| Crystal | Space group | Functional | Bulk modulus B [GPa] |
|---|---|---|---|
| LiRh2In | Fm-3m | DFT (r2SCAN) | 142 |